Computed values

With HSE06-D3(BJ)//r2SCAN+rVV10, we obtain for the reaction Si-H* + Ni(acac)2 → Si-Ni(acac)* + Hacac (ligand exchange on a hydrogen-ended surface) on H-passivated Si(100)-(2×1), each dimer atom bonded to one H (1.18 nm² cell) (remark: not checked against measurements) an E_ads before reaction (negative = bound) of -0.84 eV, a reaction energy with both reactants and products at infinite separation of 0.73 eV, an E_rxn with the gaseous product still adsorbed, relative to the separated reactants of -0.01 eV and a desorption energy E_des (gaseous product) of 0.74 eV. Calculations on an H atom (neighbours Zn at 1.67 Å (which has 3 O), Zn at 1.76 Å (3 O); nearest O at 2.90 and 3.04 Å) at an O vacancy holding two H (charge +2; as one H on metal and a hydroxyl; the missing O was bonded to 4 Zn; nearest metals Zn at 1.9 Å, Zn at 1.9 Å, Zn at 2.3 Å, Zn at 2.9 Å and Zn at 3.1 Å) in amorphous Ga-Zn oxide (Ga:Zn = 1:5) with LAK on r2SCAN geometries (remark: such values missed their lab check, which had only other elements; a learned potential made the glass) yield an electric quadrupole coupling constant C_Q of the ²H nucleus of 0.047 MHz and a quadrupolar asymmetry parameter ηQ of 0.69. Calculations on the recoil ejection of O from the surface of O/W(110) (2×1), θ = 0.5 ML, threefold-hollow adsorption (kick 50° from the outward normal at a random open azimuth to the O atom, which has 3 O-W bonds to the surface and is outermost, 1.13 nm² cell at 0 K, one trajectory after a recoil of 9.075 eV) with r2SCAN molecular dynamics yield a maximum attractive force on the departing O atom of 4.02 eV/Å, an outward normal displacement of O at peak force of 0.51 angstrom, an emission angle with respect to the normal at the moment the oxygen escapes the surface of 32 degrees, a lateral translational energy of O upon detachment from the surface of 0.22 eV, a kinetic energy in the slab upon escape of the oxygen atom of 0.48 eV and a largest displacement of any substrate atom when the oxygen atom breaks free of the surface of 0.30 angstrom. Calculations on Mg_Ti–H_i in tetragonal strontium titanate (charge -1, Cs symmetry, atom: the defect's H, with 1 O, 1 Mg and 2 Sr as neighbours) with r²SCAN (remark: the perfect host has unstable modes in r2SCAN) yield an Einstein frequency along the stiffest axis (all other atoms fixed) of 3380 cm^-1, a middle principal Einstein frequency of the atom with the rest of the lattice held fixed of 962 cm^-1 and a single-atom vibrational frequency in the softest direction with all other atoms frozen of 938 cm^-1. Calculations on a free-standing Hf0.5Zr0.5O2 slab (parent phase: polar orthorhombic Pca21, orientation: (001), cation layers: 6) (polar axis c, Hf and Zr in alternate planes, 1×2 cell, with 2 × (OH⁻ added on the positive face and H⁺ added on the negative face), doped with 1 Y for Hf and 1 interstitial H per 53 Å² cell, dopants in the middle layers) with PBEsol on r2SCAN+rVV10 geometries (remark: not checked against measurements) yield an Y incorporation energy (sources: bixbyite Y2O3 and H2O, sink: monoclinic HfO2) of -0.120 eV per Y. With rev-vdW-DF2, we obtain for the band of the O-H stretch of hydrogen-bonded OH bonded to Ru and Si (one mode per cell) at the reacting site after the step O-Ru(C5H5)(CO)2* + H2O → O-Ru(OH)(CO)2* + CpH (earlier: RuCpEt(CO)2 binds at O-H and loses Et as C2H6) on α-cristobalite SiO2(101) surface with 4.9 single silanol groups per nm² (1.6 nm² cell) (remark: the product may have lower forms) an average length of the bonds undergoing the stretching vibration of 0.986 angstrom. With PW6B95-D3(BJ)//ωB97X-D3(BJ), we obtain for the gas-phase reaction Mo((CH3)3CN)2(N(CH3)2)2 + SiH3OH → Mo((CH3)3CN)2(N(CH3)2)(OSiH3) + HN(CH3)2 (second reactant: a molecular model of a lone silanol, in its smallest model; surface modeled: silica) (remark: not checked against measurements) an enthalpy of reaction at 298 K of -47.2 kJ mol⁻¹. With LAK ΔSCF on r2SCAN geometries, we obtain for a Ti atom (bonded to 3 O at 2.17 to 2.39 Å, 2 Al at 2.59 to 3.01 Å and 1 Ti at 3.33 Å; 3.2 Å from the defect's centre; 1.0 Å outside the electrode's outer plane) at F on C's site (2.1 Å into the electrode from the electrode's outer plane) in a stack of m-HfO2(001) between two Ti3AlC(001) contacts (remark: atoms' shifts narrowly missed their lab check; one small model of the interface; includes a wider rearrangement of the stack; the stack's own moments are left out) a ΔEB(Ti 2p) relative to the same atom in the defect-free system of 0.00 eV. With r2SCAN+rVV10, we obtain for the band of the bend of CH bonded to two C (mixed with the C-C stretch of CH bonded to two C; the highest in wavenumber of 9 such; one mode per cell) at the reacting site after the step N-H* + SiPh(OMe)3 → N-SiPh(OMe)2* + MeOH on β-Si3N4(0001) with 6.0 NH2 and 6.0 NH per nm² (1.5 nm² cell) (remark: such values missed their lab check in r2SCAN+rVV10; the product may have lower forms) a vibrational frequency in the harmonic approximation of 1511 cm^-1 and a vibrational wavenumber in the harmonic approximation with hydrogen exchanged for deuterium of 1376 cm^-1. With HSE06 ΔSCF, we obtain for an N atom (bonded to 1 Si at 1.76 Å and 3 Ga at 1.92 to 2.02 Å; 2.0 Å from the defect's centre; 0.9 Å into the GaN from the interface) at a Ga dangling bond (backed by three N) (charge 0; spin moment 1 μB; 0.6 Å into the GaN from the interface) in a stack of SiO2-on-GaN heterostructure with (1-100) substrate orientation (remark: atoms' shifts narrowly missed their lab check; one small model of the interface; the mean of any spin-split line) a N 1s BE shift (reference: mean line position inside defect-free GaN) of -0.08 eV. Calculations on the reaction [CH3][N]1[SiH]2[N]([CH3])[C]12[CH3]* → cyclo[C(CH3)N(CH3)SiHN(CH3)]* on Ni(111) with rev-vdW-DF2 (remark: it probably has a faster way to split; further bonds break past the saddle) yield a silicon-carbon distance in the activated complex (bond being broken) of 2.58 angstrom, a TS imaginary mode frequency with a frozen slab (absolute value) of 126 cm^-1, a q_Bader(ads) at the TS of 0.38 e and a ZPE correction to Ea,fwd of 0.00 eV. Calculations on the gas-phase dissociative ionization e⁻ + Nb(O)HEt2 → NbHEt2 + O⁺ + 2 e⁻ with B2GP-PLYP-D3(BJ)//ωB97X-D3(BJ) (remark: not checked against measurements) yield a thermochemical threshold at 0 K of 21.65 eV. Calculations on Pt(CH3)2(CO)2 adsorbed on Si-terminated PtSi(011) (axes b < a < c) precovered with 3.8 N(CH3)2 per nm² (1.58 nm² cell) with optB88-vdW//rev-vdW-DF2 (remark: the same calculation in rev-vdW-DF2 missed its lab check on clean surfaces; it may split as it lands) yield a change in adsorption energy relative to the clean surface (positive = weaker binding) of 0.56 eV. Calculations on the point defect Ir_Hf in monoclinic hafnium oxide (charge 0, spin 1/2, about C1 symmetry, nucleus: Hf with 7 O at 2.04 to 2.22 Å, 3.18 Å from the atom with the most spin) with r2SCAN on HSE06 geometries yield a spin density integrated over the atom's Voronoi cell of 0.002 electrons. With RPBE//rev-vdW-DF2, we obtain for AlHF2 on Al-terminated Ni2Al3(10-11) (remark: the same calculation in rev-vdW-DF2 missed its lab check) an E_ads (negative if bound) of -1.82 eV and a formation energy (reference species: Al(s), HF(g), H2(g)) of -3.90 eV. Calculations on the reaction N2H4* → NH2NH* + H* on Ru(10-15) precovered with 0.6 cymene per nm² (1.69 nm² cell, cymene: p-cymene) with optB88-vdW//rev-vdW-DF2 (remark: the same calculation in rev-vdW-DF2 missed its lab check on clean surfaces' barriers; the search may have missed a lower arrangement of the layer; any barrier to entering the layer is left out) yield a transition-state energy referenced to the vapour-phase reactant of -1.22 eV. With r2SCAN ΔSCF on r2SCAN+rVV10 geometries, we obtain for a Si atom (in C8H20N2Si; bonded to 2 N, and to 2 Ir of the surface) of reacted SiH2(NEt2)2 (split into C8H20N2Si (on Ir) and 2 × H (on Ir)) on bare Ir(111) (coverage 0.63 per nm²) (remark: not checked against measurements; other products may be lower) a core-level Si 2p3/2 binding-energy shift (relative to Si bonded to 2 H and 2 N in gaseous SiH2(NEt2)2, after adding the adsorbate-free surface's work function) of -0.27 eV, an initial-state part of the Si 2p3/2 shift (relative to Si bonded to 2 H and 2 N in gaseous SiH2(NEt2)2, after adding the adsorbate-free surface's work function) of 2.56 eV and a final-state (screening) part of the Si 2p3/2 shift (relative to Si bonded to 2 H and 2 N in gaseous SiH2(NEt2)2, after adding the adsorbate-free surface's work function) of -2.83 eV. Calculations on Hf_Al–Si_Al in rhombohedral perovskite lanthanum aluminate (charge +2, atom: Hf with 6 O at 2.01 to 2.06 Å, part of the defect) with r²SCAN yield a ground-state q_Bader(Hf) of 2.53 e. With r2SCAN+rVV10//rev-vdW-DF2, we obtain for the reaction MoH2Cp2* + O* → MoH2(cyclo[CCHCHCHCH])(Cp)* + OH* on Mo(110) precovered with 11.4 O per nm² (1.75 nm² cell) (remark: the same calculation in rev-vdW-DF2 missed its lab check on clean surfaces' barriers; an adsorbate's ring lies on the surface, and has nearly left its metal; the layer rearranges into a lower form than its reference; the layer has a lower arrangement that the search missed; the barrier may be far too high, as the path may not begin at the reactant's lowest pose; the layer rearranges into a higher form than its reference, and a lower one may exist) an activation energy relative to the separately adsorbed reactants of 1.81 eV. With binary-encounter-Bethe (BEB) theory on G0W0 levels//ωB97X-D3(BJ), we obtain for gaseous Si(GeH3)(OMe)3 (name: (germyl)trimethoxysilane) (remark: this method missed its lab check) a maximum of the total ionization cross section σ_ion(E) for electron collisions of 21.6 Å². With PBEsol ΔSCF on HSE06 geometries, we obtain for an O atom (bonded to 1 Al at 1.84 Å, 1 In at 2.11 Å and 1 Hf at 2.14 Å; bonded to the added Al; 1.4 Å into the amorphous In2O3 from the interface) at Al on In's site with added H (charge +1; 3.5 Å into the amorphous In2O3 from the interface) in a stack of amorphous HfO2 on amorphous In2O3 (remark: atoms' shifts narrowly missed their lab check; one small model of the interface; includes a wider rearrangement of the stack) a ΔEB(O 1s) relative to the same atom in the defect-free system of 0.71 eV, a contribution of initial-state effects to the oxygen 1s XPS shift compared with the same atom without the defect of 0.41 eV and an O 1s chemical shift due to final-state effects, relative to the same atom in the defect-free system of 0.30 eV. With HISS, we obtain for the point defect C_N in hexagonal boron nitride (net spin 0 μB at charge +1 and 1 μB at charge 0) (remark: such values missed their lab check) a structural relaxation energy of the q = +1 state from the atomic positions of the q = 0 state of 0.30 eV, a mean number of phonons emitted (Huang–Rhys factor) on relaxing in charge state +1 from the charge 0 geometry of 3.6, an effective mode energy in charge state +1, one-dimensional +1/0 configuration coordinate of 60 meV, a structural relaxation energy of the q = 0 state from the atomic positions of the q = +1 state of 0.32 eV, a mean number of phonons emitted (Huang–Rhys factor) on relaxing in charge state 0 from the charge +1 geometry of 3.8 and an effective mode energy in charge state 0, one-dimensional +1/0 configuration coordinate of 64 meV. With r²SCAN, we obtain for an O atom (bonded to 1 In, 1 Ga and 1 Zn; 3.37 Å from the defect) at two interstitial H from a split H2 (charge 0; as one H on metal and a hydroxyl; the metals nearest to either H are Zn at 1.7 Å, Zn at 1.7 Å, Zn at 2.3 Å, Ga at 2.4 Å and Ga at 2.6 Å) in low-density a-InGaZnO4 model with ρ = 5.53 g·cm⁻³ (remark: not checked against measurements; a learned potential made the glass; with the core hole its sign may differ) an initial-state O 1s binding energy relative to the average for oxygen in the defect-free film of -0.19 eV and an O 1s binding energy shift in the initial-state approximation, relative to the same atom without the defect of 0.07 eV. Calculations on a surface Ga atom (bonded to 3 O, and to O of the adsorbate; level with the adsorbate-free surface's top heavy atom) beside reacted AlMe2(OiPr) (split into C4H10AlO (on Ga and O) and CH3 (on Ga)) on bare β-Ga2O3(010) (coverage 0.73 per nm²) with PBEsol ΔSCF on r2SCAN+rVV10 geometries (remark: its lab check passed, but had no case like this; the surface is metastable, as it has a lower form; other products may be lower) yield a Ga 2p3/2 chemical shift referenced to the substrate's own Ga 2p3/2 line of 0.40 eV. With r2SCAN+rVV10, we obtain for an O atom (in HO2; bonded to O, and to 2 Zn of the surface) of the adsorbed product of the step OH* + H2O2 → OOH* + H2O on hydroxylated wurtzite ZnO(0001) (5.6 bridging OH/nm²) (coverage 0.92 per nm²) (remark: the slab has an unscreened polarization field; the product may have lower forms) a d(O–O) of 1.48 angstrom, a shortest O–Zn_surf bond distance of 2.05 angstrom, a longest O–Zn bond length to the surface of 2.18 angstrom and a height relative to the topmost heavy atom of the surface before adsorption of 0.2 angstrom. Calculations on an antiparallel bilayer of Bi2SeTe2 in AbCaB CbAcB stacking (sites lettered from the bottom, anions in capitals) with rev-vdW-DF2 (remark: not checked against measurements) yield an electrostatic potential offset between vacuum plateaus (top minus bottom) of 50.8 mV, a rigid-layer shear (C) mode frequency of 11.2 cm^-1, an interlayer breathing mode frequency in the rigid-layer approximation of 18.5 cm^-1 and a difference in mean electrostatic potential at the atomic sites (upper layer minus lower) of 50.1 mV. With ωB97X-D3(BJ), we obtain for the gas-phase abstraction W((CH3)3CN)2(N(CH3)2)2 + CH3 → W((CH3)3CN)2(CH3NCH2)(N(CH3)2) + CH4 a ΔS‡ (298 K, 1 bar, doublet path, vs. separated reactants) of -144.0 J/(mol K) and a ZPVE term in the enthalpy barrier for the doublet channel with respect to infinitely separated reactants of -1.6 kJ mol⁻¹. With HSE06-D3(BJ), we obtain for the band of the Al-N stretch of NH2 bonded to Al (mixed with the motion of the slab's own bonds; rock of NH2 bonded to Al; 5 modes per cell) at the reacting site after the step N-H* + HfCl4 → N-HfCl3* + HCl on AlN(10-10), with one NH2 on each top Al and one H on each top N (0.9 nm² cell) (remark: not checked against measurements; this method's intensities are noisy here, and weak ones by twofold or more; the product may have lower forms) a surface-normal component of the infrared intensity per cell of 54 km/mol. Calculations on the reaction of MoOCl3 with H2O2 to form MoO(OOH)Cl2 and HCl in the gas phase with collision-limit rate theory on PBE0-D3(BJ)//ωB97X-D3(BJ) (remark: the same calculation in ωB97M-V missed its lab check on rates; no saddle was found, and the real rate may be far lower; a second search found a slower path, over a saddle) yield a log10 of an upper bound on the high-pressure-limit rate coefficient in cm³ molecule⁻¹ s⁻¹ at 100 °C of -9.9, a log10 of an upper bound on the high-pressure-limit rate coefficient in cm³ molecule⁻¹ s⁻¹ at 200 °C of -10.0, a log10 of an upper bound on the high-pressure-limit rate coefficient in cm³ molecule⁻¹ s⁻¹ at 300 °C of -10.1 and a log10 of an upper bound on the high-pressure-limit rate coefficient in cm³ molecule⁻¹ s⁻¹ at 400 °C of -10.1. Calculations on a C vacancy near the 4H-SiC/nitrided SiO2 interface, polar faces (0.8 Å into the 4H-SiC from interface 2, the C face, (000-1), of 4H-SiC against nitrided SiO2, at a site bonded to 1 O + 3 Si) with TASK (remark: one site in one model; shallow levels aren't counted; the defect moves or rebonds away from this site) yield a q(EF = E_VBM), 4H-SiC of 2 e and a stable defect charge in the n-type limit (EF = E_CBM) of 4H-SiC of 0.00 e. Calculations on a surface O atom (bonded to 2 Ti, and to Ta of the adsorbate; level with the adsorbate-free surface's top heavy atom; one of 2 alike) beside the adsorbed product of the step Ta(NMe2)5 → Ta(NMe2)4* + NMe2* on clean anatase TiO2(101) (coverage 0.86 per nm²) with r2SCAN+rVV10 (remark: the product may have lower forms) yield a shortest O-Ti bond distance of 1.94 angstrom, a largest bonded O–Ti distance of 2.13 angstrom and a length of the O-Ta bond to the adsorbed species of 1.96 angstrom. Calculations on the band of the antisymmetric Mo-F stretch of F bonded to Mo (one mode per cell) at the reacting site after the step O-H* + O-MoF5* → (O)2MoF4* + HF (earlier: MoF6 binds at O-H and loses F as HF) on hydroxylated α-Al2O3(0001), with 15.3 bridging OH per nm² (1.4 nm² cell) with r2SCAN+rVV10 (remark: the product may have lower forms) yield an average length of the bonds undergoing the stretching vibration of 1.926 angstrom and a Cartesian interatomic force constant along the bond of 14.1 eV/Å².